DFT results

layered hexagonal (held flat) AlN with Mg on 25% of the cation sites and Hf on 25% of the cation sites, stress-free, one quasi-random Al24Mg12Hf12N48 cell / r2SCAN meta-GGA (remark: the same calculation in HSE06 missed its lab check) / calculated band gap (counting any defect levels): 1.60 eV
gas-phase reaction Ni(Me-amd)2 → Ni(CH3NC(CH3)NCH2) + HMe-amd, HMe-amd: N,N'-dimethylacetamidine, Me-amd: N,N'-dimethylacetamidinate / PBE0-D3(BJ) (remark: not checked against measurements; a ground state's spin is unsure) / reaction enthalpy at 298 K: 267.4 kJ/mol / reaction entropy at 298 K and 1 bar: 179 J/(mol K)